Within r2SCAN+rVV10//rev-vdW-DF2, the reaction P2* → 2 P* on Al-terminated θ-CuAl2(001) (remark: not checked against measurements; the surface itself rearranges) is found to have a reaction energy (each species adsorbed separately) of -1.43 eV.

Within r2SCAN+rVV10, Ti(NMe2)4 adsorbed on a free monolayer of WSe2 (coverage 0.66 × 10¹⁴ cm⁻², molecular state) is found to have a deformation energy of the surface of 0.00 eV, a deformation energy of the adsorbate of 0.05 eV, an interaction energy of the deformed adsorbate and surface of -0.72 eV and a nonlocal dispersion term of the adsorption energy of -0.58 eV.

Sc_Al substitutional defect at the coincidence-site interface of Al3Sc(111) and TiN(111), the latter Ti-terminated (Al replaced by an antisite 3.6 Å from the interface, coverage one antisite per 0.87 nm², 1 and 4 surface cells matched, relative rotation 0°, TiN strained -3.4% and -3.4%) was studied in r2SCAN meta-GGA (remark: not checked against measurements; an idealized interface, with no sites tried inside the TiN), where its segregation energy from a substitutional site in bulk Al3Sc (negative if bound) equals -0.11 eV.

Within HSE06 hybrid DFT, an Al-for-Ti substitution in rutile TiO2 in P4_2/mnm (remark: this charge state isn't settled) is found to have a distance from the Al atom to its nearest neighbour, O (charge +1) of 1.81 Å, a displacement of the Al atom from the lattice site (charge +1) of 0.24 Å, a distance from the Al atom to its nearest neighbour, O (charge -1) of 1.92 Å and a displacement of the Al atom from the lattice site (charge -1) of 0.00 Å.

Ru(cyclo[C(CH2CH2)CHCHCHCHCH])(chd) adsorbed on Ru(10-15) (chd: 1,3-cyclohexadiene) was studied in r2SCAN+rVV10//rev-vdW-DF2 (remark: the same calculation in rev-vdW-DF2 missed its lab check; a bond is so stretched that an adsorbate may be little more than its pieces; some starts fell apart, so it may be short-lived), where its formation energy (against Ru(s), CH4(g) and H2(g)) equals 11.20 eV.

Within rev-vdW-DF2//r2SCAN+rVV10, the reaction Cl(surface) + HF(g) → F(surface) + HCl(g) on partially F-substituted Si(100)-(2×1):Cl (one Cl per dimer atom, 6.8 Cl nm⁻² exchanged for F) (surface area of 1.18 nm² per cell) (remark: r2SCAN+rVV10 missed its lab check on metals) is found to have a mean reaction energy (from zero up to this coverage) of -0.13 eV and a mean reaction energy (from 5.1 per nm² up to this coverage) of -0.12 eV.

Within rev-vdW-DF2//r2SCAN+rVV10, SiMe3(NEt2) adsorbed on Si0.5Ge0.5(100)-(2×1), with one H on each dimer atom (coverage 0.82 × 10¹⁴ cm⁻², molecular state) (remark: not checked against measurements; one random arrangement of the alloy) is found to have an adsorption energy (negative if bound) of -0.55 eV.

Within ωB97X-D3(BJ), gaseous AlH2Et⁺ (doublet, cation of: ethyldihydridoaluminium) is found to have a zero-point energy of 2.051 eV.

Within r2SCAN+rVV10, the reaction HfCp(OMe)3 → Hf(C5H5)(OMe)2* + OMe* (HfCp(OMe)3 = (cyclopentadienyl)trimethoxohafnium) on wurtzite CoO(0001) with 5.7 bridging OH per nm² (a model of native cobalt oxide) (A = 1.40 nm² per cell) (remark: other bonds change too; the saddle may be that of another motion) is found to have a Bader charge of the reacting Co atom at the transition state of 1.28 e and a Bader charge of the reacting Hf atom at the transition state of 2.47 e.

Within HSE06-D3(BJ)//r2SCAN+rVV10, the reaction Cu* + AlCl3(g) → [1 Al in Cu's place, with 2 Cl adsorbed]* + CuCl(g) at a top Cu atom (originally bonded to 1 O) on bare Cu2O(111) (1.24 nm² cell) (remark: not checked against measurements; a state may be metastable) is found to have a reaction energy of the conversion of -1.75 eV.

Within transition-state theory on r2SCAN+rVV10 (no better than guessing on published processes), the initial uptake of (diisopropylamino)silane after the inhibitor (dimethylamino)trimethylsilane (100 Pa; a full layer wherever it stays) on bare W(110) versus amorphous Si3N4 with surface densities of 4.3 nm⁻² NH2 and 4.3 nm⁻² NH (under 10 Pa of precursor) (remark: this method missed its lab check on sticking probabilities; first steps on ideal surfaces, not a film's selectivity; one patch of a glass that a learned potential made; the slab has a lower form; this approach missed its lab check on selectivity; uptake on Si3N4 may be too low; uptake on W(110) may be too high) is found to have a log10 of the uptake rate on W(110) over that on Si3N4 (150 °C) of 12.6, a log10 of the uptake rate on W(110) over that on Si3N4 (250 °C) of 11.4 and a log10 of the uptake rate on W(110) over that on Si3N4 (350 °C) of 10.6.

gaseous F2 (10 Pa diluted in 100 Pa N2) was studied in unimolecular rate theory on ωB97M(2)//PBE0-D3(BJ) (remark: the same calculation in ωB97M-V missed its lab check on main-group rates), where its log10 of an upper bound on the total one-step unimolecular decomposition rate in s⁻¹ (100 °C) equals -13.1, its log10 of an upper bound on the total one-step unimolecular decomposition rate in s⁻¹ (200 °C) equals -8.9, its log10 of an upper bound on the total one-step unimolecular decomposition rate in s⁻¹ (300 °C) equals -6.2, its log10 of an upper bound on the total one-step unimolecular decomposition rate in s⁻¹ (400 °C) equals -4.2 and its temperature at which an upper bound on the total one-step unimolecular decomposition rate reaches 0.01 s⁻¹ equals 575 °C.

A vanadium-for-In substitution in ZnInGaO4 in R3m (single-mode RTA at T = 300 K, ordered approximant, net defect charge +2 e, 1×10²⁶ defects/m³, e-ph scattering omitted) was studied in r2SCAN + T-matrix and Boltzmann transport (remark: this method missed its lab check on dopants that give free carriers; the defect's scattering is probably a little low; the change in the bonds probably reaches beyond the atoms calculated; the real, disordered material conducts heat much less well), where its phonon frequency (below which 50% of the heat is carried) equals 1.3 THz and its phonon mean free path (below which 50% of the heat is carried) equals 230 nm.

Within r2SCAN+rVV10, t-HfO2:Ba (P42/nmc) with 9.38% Ba on the cation sublattice and 4.69% charge-compensating V_O on the O sublattice (zero pressure, one Hf29Ba3O61 SQS) (remark: this method missed its lab check; the tetragonal cell is distorted, and is tetragonal only on average) is found to have a mean static permittivity (at fixed strain) of 29.5, a lowest principal static permittivity (at fixed strain) of 23.7, a middle principal static permittivity (at fixed strain) of 28.5 and a highest principal static permittivity (at fixed strain) of 36.4.

Within r2SCAN+rVV10 with PBEsol's Born charges and ε∞, perovskite BaTiO3 with 1 Ti for Ba and 1 Ba vacancy in 8 formula units (lowest arrangement found, stress-free, space group Pm, pseudocubic axes a ≤ b ≤ c, single domain at 0 K and fixed strain) (remark: this method missed its lab check; a very soft mode makes the permittivity uncertain along one axis; the cell is polar, so this may be a frozen ferroelectric's response) is found to have a mean static permittivity of 93.1, a static permittivity along a of 216, a static permittivity along b of 49.1 and a static permittivity along c of 14.5.

Within CCSD(T)//ωB97X-D3(BJ), gas-phase negative ion formation via e⁻ + WH2 → WH⁻ + H (remark: not checked against measurements) is found to have a thermochemical threshold energy at 0 K of 1.80 eV.

Within optB88-vdW//rev-vdW-DF2, the TaF5* + H* -> TaF4* + HF* step on the Al-terminated Al3Ta(110) slab (remark: this method puts whole depositions too far uphill) is found to have a reaction energy (each species adsorbed separately) of 1.32 eV.

Within r2SCAN meta-GGA, an O atom (bonded to 2 In and 1 Ga at 1.83 to 2.22 Å) in a-InGaO (In:Ga = 2:1) (quenched sample no. 1, free of defects) (remark: such values missed their lab check; a learned potential made the glass) is found to have a quadrupole coupling C_Q of ¹⁷O of 4.70 MHz and a field-gradient asymmetry η of 0.67.

gas-phase negative ion formation via e⁻ + SiH3O → Si(O)H2⁻ + H (parent molecule: siloxy radical) was studied in ωB97M-V//ωB97X-D3(BJ) (remark: not checked against measurements), where its thermochemical threshold energy at 0 K equals 0.55 eV.

Within PBEsol on HSE06 geometries, the mean line of the regular Al atoms inside the Al0.25Ga0.75N in a stack of Al0.25Ga0.75N(0001)–Al2O3 interface structure (remark: one small model of the interface; the glass has partly ordered; the frozen core made Al's shifts 12% off in test molecules) is found to have a standard deviation over atoms of the initial-state Al 2p shift of 0.08 eV.

Within detailed balance with unit sticking on rev-vdW-DF2, SiBr4 adsorbed on the (110) facet of Mo5Si3 with Si as the terminating layer (remark: this method missed its lab check on binding energies) is found to have a log10 of the desorption rate constant in s⁻¹ (200 °C) of 11.9, a log10 of the desorption rate constant in s⁻¹ (300 °C) of 12.6 and a log10 of the desorption rate constant in s⁻¹ (400 °C) of 13.1.

Within r2SCAN-D4//ωB97X-D3(BJ), the gas-phase dissociative electron attachment e⁻ + AlCpH2 → AlH2⁻ + Cp (remark: not checked against measurements) is found to have a thermochemical threshold energy at 0 K of 2.32 eV.

Within transition-state theory on optB88-vdW//r2SCAN+rVV10, the reaction ZnEt2 → ZnEt* + Et* (ZnEt2 = diethylzinc) at a full inhibitor layer of aniline (bound by aniline → C6H6N* + ½ H2; 2.6 per nm²), less one molecule per cell, on bare molybdenum(110) (surface cell area 1.54 nm², p = 10 Pa) (remark: not checked against measurements; from a constrained structure, not a true saddle; with estimated vibrations) is found to have a Arrhenius activation energy of the reaction from the adsorbed state (250 °C) of 0.16 eV, a log10 of the rate constant of the reaction from the adsorbed state in s⁻¹ (250 °C) of 11.6, a log10 of the reverse rate constant in s⁻¹ (250 °C) of 7.6 and a log10 of the reaction probability per collision (250 °C) of 0.0.

MoCl5 adsorbed on amorphous SiO2 functionalized with Si-CH3 groups at 4.1 per nm² (coverage 0.69 × 10¹⁴ cm⁻², molecular state) was studied in r2SCAN+rVV10 (remark: not checked against measurements; one small patch, and a learned potential made the glass), where its adsorption energy (negative if bound) equals -0.54 eV.

Within CCSD(T)//ωB97X-D3(BJ), the In(O2CH)⁺ + O2CH + 2e⁻ channel in electron ionization of gas-phase In(O2CH)2 (remark: not checked against measurements) is found to have a thermochemical threshold energy at 0 K of 11.43 eV.

Within LAK on r2SCAN geometries, an O atom (bonded to 2 In and 1 Zn at 1.86 to 2.14 Å) in a-In–Ga–Zn–O with cation ratio In:Ga:Zn = 2:3:1 (quenched sample no. 2, free of defects) (remark: such values missed their lab check; a learned potential made the glass) is found to have a quadrupole coupling C_Q of ¹⁷O of 3.38 MHz.

Within HSE06 hybrid DFT, a Fe–vacancy defect pair (Fe_{Ga}–V_{N}) in wurtzite GaN in P6_3mc (charge +1, spin 5/2, about Cs symmetry, nucleus: N with 1 Fe at 1.94 Å and 3 Ga at 1.95 to 1.96 Å, 1.94 Å from the atom with the most spin) is found to have a principal ¹⁴N hyperfine value (smallest in size) of 3.87 MHz, a principal ¹⁴N hyperfine value (middle in size) of 3.90 MHz, a principal ¹⁴N hyperfine value (largest in size) of 6.44 MHz and a core-polarization part of the isotropic ¹⁴N hyperfine coupling of -1.61 MHz.

electron attachment to an isolated MoF(NH2) molecule with dissociation into neutral MoF and the NH2⁻ anion was studied in B2GP-PLYP-D3(BJ)//ωB97X-D3(BJ) (remark: not checked against measurements), where its thermochemical threshold energy at 0 K equals 2.91 eV.

Within transition-state theory on rev-vdW-DF2//r2SCAN+rVV10, the reaction HfCp(NMe2)3 → Hf(C5H5)(NMe2)2* + NMe2* (HfCp(NMe2)3 = (cyclopentadienyl)tris(dimethylamido)hafnium) at a full inhibitor layer of pyridine (bound by pyridine → C5H4N* + ½ H2; 4.7 per nm²) on bare Cu(111) (1.48 nm² cell, gas at 10 Pa) (remark: not checked against measurements; a surface atom is drawn up, over an unknown barrier; from a constrained structure, not a true saddle; with estimated vibrations) is found to have a log10 of the rate constant of the reaction from the adsorbed state in s⁻¹ (250 °C) of -23.0.

w-Al0.67Sc0.33N:La with La at 8.33% of cation sites (fully relaxed, single Al28Sc16La4N48 SQS, single domain) was studied in HSE06 hybrid DFT (remark: the same calculation in r2SCAN+rVV10 missed its lab check), where its piezoelectric constant d33 equals 20.2 pm/V, its piezoelectric constant d31 equals -7.8 pm/V, its piezoelectric constant d15 equals -4.8 pm/V and its piezoelectric constant d33,f of a clamped film (along c) equals 11.29 pm/V.

Within rev-vdW-DF2//r2SCAN+rVV10, the reaction [CHO2]* + HfCl4 → Cl* + [CHO2]HfCl3 at a full inhibitor layer of HCOOH (bound by HCOOH + NH2* → CHO2* + NH3; 4.3 per nm²) on a-Si3N4 surface bearing 4.3 NH2 groups and 4.3 NH groups per nm² (A = 1.16 nm² per cell) (remark: not checked against measurements; its edge-sharing tetrahedra may be unusually reactive; one patch of a glass that a learned potential made; the slab has a lower form) is found to have a transition-state energy (relative to the separated reactants) of 0.60 eV, an activation barrier (from the adsorbed state) of 1.96 eV, a reaction energy (from the separated reactants to the adsorbed products) of -0.59 eV and a reaction energy (from the separated reactants to the separated products) of 0.19 eV.

Within r2SCAN+rVV10, a Cl atom (bonded to Ir of the surface) of reacted Si2Cl6 (split into Cl2Si (on Ir and O), Cl3OSi (with O from the slab, on Ir) and Cl (on Ir)) on (2×2)-O_fcc/Ir(111) at θ_O = 0.25 (adsorbed at a surface density of 0.98 × 10¹⁴ per cm²) (remark: other products may be lower) is found to have a bond length Cl-Ir (to the surface) of 2.31 Å and a height above the adsorbate-free surface's top heavy atom of 1.1 Å.